Relaxed structures from a DFT study of Ta on Si's site at the Si core of the 30° Shockley partial in SiC (F-43m)

They can include metastable forms and reference structures, such as a clean host or a free molecule. Learned potentials proposed many of the starting structures, and made any amorphous part.

The defect in the dipole's cell (C288Si287Ta, net moment 1 μB), relaxed in r2SCAN:
576
Lattice="16.4965 -15.1155 0.7512 15.6266 15.1155 -0.6638 0 0 12.3218" pbc="T T T"
C 9.608 7.23 -0.274
Si 20.34 5.348 -0.165
C 20.321 7.226 -0.172
Si 11.403 7.856 -0.189
Si 22.091 7.861 -0.226
C 11.42 9.756 -0.169
C 16.853 2.197 -0.055
Si 13.273 2.825 -0.092
Si 18.616 2.831 -0.079
C 13.223 4.711 -0.143
C 18.572 4.714 -0.123
Si 15.004 5.337 -0.122
C 14.987 7.224 -0.134
Si 16.767 7.851 -0.129
C 16.772 9.737 -0.106
Si 13.221 10.369 -0.113
Si 18.549 10.363 -0.124
C 18.57 12.248 -0.074
C 13.271 12.257 -0.05
Si 11.668 0.3 0.041
Si 15.074 12.903 -0.027
C 9.975 -0.362 0.115
Si 9.988 -2.252 0.229
Si 20.631 -2.19 0.178
C 22.509 -5.345 0.316
C 24.289 -2.797 0.323
Si 8.252 -4.814 0.367
Si 24.299 -4.7 0.382
C 8.273 -2.994 0.36
C 6.463 -5.391 0.453
Si 4.708 -2.233 0.546
Si 26.101 -2.212 0.577
C 26.175 -0.367 0.728
C 4.74 -0.337 0.657
Si 3.053 0.32 0.741
C 31.713 -0.318 0.822
Si 29.964 0.326 0.87
C 3.24 2.211 0.912
Si 5.061 2.821 0.973
C 5.1 4.714 1.058
Si 26.525 2.886 1.165
C 26.544 4.769 1.17
Si 6.905 5.319 1.189
Si 8.709 7.872 1.24
C 7.371 -0.501 1.259
C 8.787 2.146 1.317
C 24.745 2.355 1.262
C 10.526 4.702 1.328
Si 22.995 5.389 1.289
C 22.983 7.256 1.297
Si 10.566 2.81 1.384
Si 21.269 2.848 1.403
C 15.903 4.711 1.426
C 21.235 4.73 1.367
Si 12.314 5.334 1.38
Si 17.678 5.34 1.416
C 12.304 7.226 1.363
C 17.658 7.224 1.406
Si 14.093 7.852 1.403
Si 19.433 7.851 1.379
C 14.106 9.742 1.428
C 19.431 9.731 1.398
Si 15.893 10.371 1.444
C 23.101 -0.301 1.519
Si 19.595 0.32 1.549
Si 24.753 0.533 1.53
C 14.18 2.195 1.472
C 19.514 2.205 1.465
Si 15.951 2.825 1.473
C 15.934 12.262 1.504
Si 17.722 12.896 1.494
C 12.525 -0.325 1.619
C 17.841 -0.318 1.582
Si 9.002 0.269 1.571
Si 14.279 0.31 1.582
C 14.408 -12.895 1.697
Si 16.19 -12.268 1.672
C 16.235 -10.378 1.731
Si 18.019 -9.753 1.742
Si 16.218 -4.719 1.738
C 16.171 -2.833 1.688
Si 12.609 -2.209 1.706
Si 17.94 -2.203 1.683
Si 12.691 -9.736 1.783
C 12.69 -7.854 1.799
C 18.032 -7.863 1.765
Si 14.464 -7.23 1.767
Si 19.818 -7.239 1.8
C 14.445 -5.346 1.753
C 19.808 -5.347 1.781
Si 10.887 -4.734 1.817
Si 21.594 -4.715 1.827
C 10.855 -2.852 1.781
C 21.554 -2.823 1.764
Si 7.36 -2.303 1.841
Si 23.333 -2.164 1.785
C 23.415 -7.886 1.918
Si 9.136 -7.246 1.899
C 9.124 -5.378 1.91
C 25.217 -5.327 1.963
Si 5.576 -4.763 2.008
C 5.59 -2.892 2.036
Si 27.019 -4.709 2.11
Si 5.801 0.274 2.113
C 27.046 -2.777 2.18
Si 28.908 -2.216 2.249
C 2.196 -0.325 2.275
Si 0.449 0.317 2.32
C 29.14 -0.345 2.376
Ta 27.151 0.203 2.53
C 5.991 2.154 2.504
C 27.39 2.299 2.699
Si 25.663 5.386 2.736
Si 7.818 2.744 2.78
Si 23.884 2.951 2.829
C 7.814 4.664 2.766
C 23.877 4.8 2.82
Si 9.607 5.32 2.84
C 9.608 7.228 2.807
C 22.156 2.229 2.945
C 13.22 4.707 2.937
Si 20.342 5.351 2.915
C 14.988 7.224 2.946
C 20.323 7.231 2.908
Si 11.403 7.857 2.887
Si 22.094 7.868 2.853
C 11.418 9.758 2.906
Si 22.2 0.339 3.042
C 11.483 2.184 2.966
C 16.855 2.198 3.025
Si 13.266 2.819 2.991
Si 18.618 2.832 3.001
C 18.574 4.716 2.956
Si 15.003 5.336 2.958
Si 16.769 7.852 2.951
C 16.778 9.741 2.973
Si 13.217 10.371 2.971
Si 18.559 10.368 2.955
C 13.26 12.262 3.042
C 18.602 12.259 3.005
C 15.19 -0.32 3.127
C 20.473 -0.312 3.116
Si 11.585 0.302 3.133
Si 16.943 0.312 3.109
Si 15.06 12.901 3.06
C 17.064 -12.902 3.201
Si 18.859 -12.274 3.212
C 13.51 -2.84 3.245
C 18.85 -2.833 3.249
Si 15.27 -2.205 3.216
C 9.791 -0.343 3.216
Si 13.538 -12.251 3.273
C 13.576 -10.363 3.307
C 18.907 -10.383 3.283
Si 20.702 -9.763 3.338
Si 15.351 -9.742 3.282
C 15.357 -7.856 3.303
Si 17.136 -7.232 3.302
C 11.785 -5.356 3.342
C 17.119 -5.345 3.288
Si 13.551 -4.722 3.294
Si 18.899 -4.719 3.304
Si 9.944 -2.219 3.314
Si 20.623 -2.195 3.263
C 10.031 -7.864 3.412
C 20.72 -7.866 3.354
Si 11.802 -7.234 3.351
Si 22.514 -7.242 3.43
C 22.516 -5.334 3.397
C 24.312 -2.766 3.415
C 6.455 -5.373 3.534
Si 8.218 -4.735 3.453
Si 24.309 -4.689 3.468
C 8.18 -2.817 3.452
Si 4.769 -2.242 3.622
C 4.952 -0.349 3.713
Si 26.135 -2.22 3.772
Si 3.152 0.304 3.804
C 31.667 -0.32 3.931
Si 29.919 0.326 3.983
Si 24.749 0.524 4.018
C 3.264 2.199 3.986
Si 5.075 2.81 4.047
C 5.106 4.709 4.13
C 26.287 -0.387 4.29
Si 26.536 2.921 4.25
C 26.544 4.785 4.268
Si 6.907 5.317 4.266
Si 8.708 7.87 4.32
C 8.752 2.127 4.416
C 24.771 2.342 4.35
C 10.518 4.692 4.41
C 21.233 4.731 4.448
Si 22.992 5.392 4.378
C 12.302 7.223 4.44
C 22.982 7.258 4.377
C 14.183 2.195 4.55
C 19.509 2.206 4.548
Si 10.553 2.795 4.471
Si 21.263 2.85 4.489
C 15.904 4.71 4.506
Si 12.311 5.329 4.46
Si 17.678 5.339 4.496
C 17.657 7.223 4.487
Si 14.093 7.849 4.482
Si 19.432 7.849 4.46
C 14.107 9.739 4.507
C 19.428 9.728 4.482
Si 15.894 10.369 4.523
C 23.16 -0.27 4.583
Si 14.283 0.309 4.644
Si 19.583 0.321 4.642
Si 15.953 2.825 4.552
C 15.938 12.259 4.578
Si 17.725 12.896 4.565
C 12.532 -0.328 4.667
C 17.833 -0.318 4.669
C 14.407 -12.899 4.784
Si 16.188 -12.268 4.755
C 16.232 -10.377 4.813
Si 18.018 -9.75 4.824
C 18.032 -7.859 4.846
Si 14.465 -7.229 4.849
C 14.445 -5.345 4.836
Si 16.218 -4.719 4.821
C 10.856 -2.857 4.836
C 16.169 -2.834 4.771
C 21.565 -2.81 4.844
Si 12.609 -2.212 4.773
Si 17.937 -2.203 4.767
Si 8.93 0.262 4.822
Si 12.693 -9.731 4.865
C 12.691 -7.851 4.883
Si 19.82 -7.235 4.881
C 19.812 -5.342 4.861
Si 10.888 -4.737 4.884
Si 21.6 -4.706 4.91
Si 23.35 -2.14 4.874
C 23.416 -7.887 4.997
Si 9.135 -7.248 4.96
C 9.125 -5.382 4.955
C 25.218 -5.334 5.044
Si 5.573 -4.768 5.101
C 5.578 -2.901 5.149
Si 7.337 -2.296 5.102
Si 27.027 -4.739 5.2
C 27.067 -2.853 5.29
Si 28.877 -2.212 5.345
C 2.21 -0.323 5.319
Si 0.46 0.318 5.381
Si 5.724 0.291 5.366
C 29.003 -0.313 5.512
C 5.959 2.178 5.603
C 7.343 -0.489 5.681
Si 27.251 0.344 5.684
C 27.375 2.236 5.759
C 7.808 4.672 5.848
Si 25.653 5.398 5.823
Si 7.799 2.759 5.871
Si 23.889 2.911 5.905
C 23.878 4.782 5.897
Si 9.605 5.32 5.922
C 9.609 7.227 5.887
Si 22.092 7.86 5.935
C 11.501 2.185 6.044
C 22.156 2.229 6.022
C 13.224 4.71 6.017
C 18.572 4.714 6.038
Si 15.004 5.337 6.038
Si 20.34 5.348 5.997
C 14.987 7.223 6.026
C 20.321 7.226 5.99
Si 11.406 7.848 5.971
Si 16.767 7.85 6.031
C 11.427 9.739 5.991
Si 13.222 10.369 6.05
Si 18.549 10.362 6.036
Si 22.248 0.348 6.107
C 16.853 2.197 6.107
Si 13.273 2.824 6.069
Si 18.616 2.831 6.083
C 16.772 9.736 6.054
C 18.571 12.247 6.087
C 13.271 12.261 6.117
Si 15.071 12.898 6.137
C 15.173 -0.319 6.211
C 20.497 -0.303 6.185
Si 11.668 0.3 6.201
Si 16.934 0.311 6.193
C 17.07 -12.902 6.277
Si 13.529 -12.263 6.344
Si 18.865 -12.274 6.287
C 13.5 -2.835 6.327
C 18.853 -2.83 6.328
Si 15.263 -2.204 6.297
Si 20.627 -2.188 6.341
C 9.976 -0.362 6.276
C 13.568 -10.374 6.389
C 18.909 -10.383 6.358
Si 20.705 -9.767 6.415
Si 15.348 -9.748 6.363
C 15.355 -7.86 6.384
C 20.722 -7.868 6.434
Si 11.797 -7.228 6.433
Si 17.136 -7.234 6.383
C 11.776 -5.349 6.424
C 17.12 -5.346 6.368
Si 13.546 -4.719 6.375
Si 18.901 -4.718 6.384
Si 9.988 -2.252 6.39
C 10.021 -7.846 6.497
Si 22.516 -7.242 6.51
C 22.519 -5.332 6.477
Si 8.253 -4.815 6.528
Si 24.315 -4.681 6.547
C 8.274 -2.994 6.521
C 24.321 -2.756 6.491
C 6.463 -5.391 6.614
Si 4.708 -2.234 6.707
Si 26.153 -2.17 6.816
C 4.74 -0.337 6.818
Si 3.054 0.319 6.902
C 31.69 -0.321 6.999
Si 29.939 0.32 7.053
C 3.241 2.211 7.074
Si 5.061 2.821 7.135
C 26.313 -0.286 7.17
C 5.1 4.714 7.218
Si 26.523 2.902 7.317
C 26.543 4.772 7.339
Si 6.905 5.319 7.35
C 7.371 -0.502 7.418
C 24.752 2.35 7.425
Si 8.708 7.871 7.4
C 8.787 2.145 7.477
Si 10.566 2.809 7.544
C 10.526 4.7 7.488
C 21.234 4.73 7.529
Si 12.315 5.331 7.541
Si 22.993 5.39 7.454
C 12.306 7.22 7.523
C 22.982 7.257 7.459
Si 19.432 7.85 7.54
C 14.18 2.195 7.634
C 19.514 2.205 7.629
Si 15.951 2.825 7.635
Si 21.27 2.847 7.568
C 15.903 4.71 7.587
Si 17.677 5.34 7.578
C 17.658 7.223 7.567
Si 14.094 7.849 7.564
C 14.107 9.74 7.589
C 19.431 9.731 7.559
Si 15.894 10.369 7.605
C 17.843 -0.318 7.746
C 23.089 -0.309 7.65
Si 9.003 0.269 7.731
Si 14.279 0.31 7.744
Si 19.598 0.321 7.715
C 15.936 12.259 7.665
Si 17.723 12.895 7.654
Si 16.19 -12.27 7.833
C 16.171 -2.833 7.849
Si 17.939 -2.203 7.845
C 12.525 -0.325 7.78
Si 24.729 0.532 7.77
C 14.407 -12.901 7.857
C 16.233 -10.38 7.893
Si 18.019 -9.754 7.903
Si 12.69 -9.734 7.945
C 18.032 -7.863 7.926
Si 14.464 -7.23 7.927
C 14.445 -5.346 7.914
C 19.81 -5.346 7.941
Si 16.218 -4.719 7.899
C 10.855 -2.851 7.942
C 21.555 -2.822 7.923
Si 12.609 -2.209 7.867
Si 23.332 -2.158 7.944
C 12.69 -7.854 7.96
Si 19.819 -7.238 7.961
Si 10.887 -4.733 7.978
Si 21.596 -4.712 7.989
Si 7.36 -2.303 8.001
C 23.416 -7.886 8.079
Si 9.134 -7.244 8.062
C 9.123 -5.376 8.072
C 25.22 -5.332 8.122
Si 5.576 -4.763 8.169
C 5.591 -2.892 8.196
Si 27.028 -4.733 8.268
C 27.071 -2.842 8.34
Si 5.802 0.274 8.273
Si 28.887 -2.217 8.417
C 2.196 -0.326 8.434
Si 0.449 0.316 8.483
C 29.043 -0.322 8.568
Si 27.312 0.327 8.669
C 5.992 2.154 8.664
C 27.384 2.229 8.82
Si 7.818 2.744 8.94
C 7.814 4.663 8.926
Si 25.66 5.389 8.901
Si 23.892 2.948 8.995
C 23.876 4.801 8.982
Si 9.607 5.318 9.001
C 9.608 7.225 8.967
Si 11.405 7.848 9.049
Si 22.093 7.869 9.015
C 11.483 2.184 9.127
C 22.165 2.224 9.107
C 13.22 4.707 9.1
C 18.573 4.716 9.118
Si 15.003 5.335 9.12
Si 20.342 5.35 9.077
C 14.988 7.223 9.107
C 20.323 7.231 9.07
Si 16.769 7.851 9.112
C 11.423 9.74 9.067
C 16.778 9.74 9.135
Si 13.217 10.368 9.13
Si 18.56 10.367 9.116
Si 22.227 0.331 9.207
C 16.856 2.198 9.186
Si 13.266 2.819 9.152
Si 18.618 2.832 9.163
C 13.262 12.26 9.2
C 18.603 12.258 9.165
Si 15.061 12.897 9.22
C 15.191 -0.32 9.289
C 20.488 -0.31 9.281
Si 11.585 0.302 9.294
Si 16.945 0.312 9.272
C 17.064 -12.903 9.361
Si 13.533 -12.263 9.419
Si 18.86 -12.274 9.373
C 18.907 -10.383 9.444
Si 15.348 -9.748 9.443
C 17.119 -5.346 9.448
C 13.51 -2.839 9.406
C 18.851 -2.832 9.409
Si 15.27 -2.205 9.377
Si 20.626 -2.195 9.424
C 9.791 -0.342 9.377
C 13.569 -10.373 9.467
Si 20.702 -9.763 9.499
C 15.354 -7.86 9.463
C 20.721 -7.866 9.515
Si 11.801 -7.234 9.513
Si 17.135 -7.234 9.463
C 11.785 -5.356 9.503
Si 13.551 -4.722 9.455
Si 18.899 -4.719 9.464
Si 9.944 -2.219 9.475
C 10.031 -7.863 9.575
Si 22.516 -7.241 9.591
C 22.52 -5.331 9.557
Si 8.217 -4.733 9.615
Si 24.317 -4.681 9.624
C 8.179 -2.816 9.613
C 24.329 -2.752 9.565
C 6.455 -5.372 9.695
Si 4.77 -2.243 9.782
Si 26.182 -2.19 9.872
C 4.954 -0.349 9.872
Si 3.156 0.304 9.962
C 31.666 -0.323 10.084
Si 29.918 0.317 10.139
Si 24.78 0.523 10.133
C 3.265 2.199 10.146
C 26.432 -0.324 10.169
Si 5.076 2.81 10.207
C 5.105 4.708 10.291
Si 26.54 2.903 10.398
C 26.551 4.772 10.418
Si 6.906 5.316 10.426
C 24.784 2.341 10.513
Si 22.992 5.394 10.537
C 22.981 7.26 10.538
Si 8.706 7.868 10.478
C 8.752 2.127 10.577
Si 10.553 2.796 10.632
Si 21.268 2.847 10.649
C 10.518 4.692 10.572
C 21.233 4.73 10.609
Si 12.311 5.329 10.623
C 12.302 7.223 10.605
C 17.657 7.223 10.648
Si 14.092 7.849 10.644
Si 19.432 7.85 10.621
C 19.428 9.729 10.643
C 14.183 2.195 10.711
C 19.512 2.205 10.709
Si 15.952 2.825 10.713
C 15.904 4.71 10.667
Si 17.677 5.339 10.658
C 14.107 9.738 10.667
Si 15.894 10.369 10.683
C 15.939 12.258 10.738
Si 17.727 12.896 10.724
C 12.532 -0.327 10.828
C 17.839 -0.318 10.83
C 23.199 -0.279 10.765
Si 14.283 0.309 10.805
Si 19.592 0.32 10.804
C 14.399 -12.902 10.938
Si 16.184 -12.269 10.914
C 16.17 -2.833 10.932
Si 12.609 -2.212 10.934
Si 17.939 -2.203 10.927
C 16.23 -10.379 10.973
Si 18.016 -9.751 10.984
Si 12.694 -9.733 11.026
C 12.692 -7.853 11.043
C 18.031 -7.861 11.006
Si 14.465 -7.23 11.009
Si 19.819 -7.237 11.042
C 14.445 -5.346 10.997
C 19.811 -5.343 11.021
Si 10.888 -4.737 11.045
Si 16.218 -4.719 10.981
C 10.855 -2.857 10.997
C 21.567 -2.813 11.001
Si 23.355 -2.15 11.028
Si 8.93 0.262 10.984
Si 9.134 -7.247 11.122
C 9.124 -5.38 11.116
Si 21.599 -4.709 11.068
C 23.415 -7.89 11.157
C 25.215 -5.338 11.202
Si 5.573 -4.768 11.262
Si 27.023 -4.74 11.345
C 5.578 -2.9 11.31
Si 7.337 -2.296 11.263
C 27.06 -2.86 11.415
Si 28.876 -2.214 11.502
C 2.217 -0.323 11.474
Si 0.469 0.318 11.532
Si 5.724 0.291 11.527
C 29.014 -0.318 11.664
Si 27.251 0.327 11.716
C 7.342 -0.489 11.843
C 5.959 2.178 11.763
C 27.38 2.221 11.908
Si 7.799 2.759 12.032
C 7.809 4.672 12.009
Si 25.657 5.392 11.977
Si 23.895 2.914 12.059
C 23.88 4.784 12.053
Si 9.605 5.322 12.083
C 11.5 2.186 12.206
C 22.161 2.227 12.181
C 20.508 -0.305 12.348
Si 22.264 0.345 12.274
C 17.069 -12.902 12.434
Si 18.864 -12.275 12.446
C 15.173 -0.319 12.371
Si 16.934 0.312 12.352
Si 13.529 -12.266 12.504
C 13.568 -10.376 12.549
C 18.908 -10.384 12.519
Si 15.347 -9.749 12.525
C 15.355 -7.86 12.544
Si 17.135 -7.234 12.544
C 17.121 -5.346 12.529
Si 13.546 -4.719 12.536
Si 18.901 -4.718 12.544
C 13.5 -2.835 12.487
C 18.856 -2.83 12.488
Si 15.264 -2.204 12.458
Si 20.704 -9.769 12.575
C 20.719 -7.872 12.594
Si 11.797 -7.23 12.594
C 11.776 -5.349 12.584
C 10.022 -7.849 12.653
Si 22.511 -7.248 12.67
